Simulation summary

LDA+SOC gives hexagonal TiAuAl in P63/mmc (-1.5% biaxial strain in the (10-10) plane) a density of states within about 0.2 eV of the Fermi level of 0.904 states/eV per atom. PBEsol predicts that triclinic SrCaIrAuIn4 in P1 has a density of states within about 0.4 eV of the Fermi level of 0.463 states/eV per atom.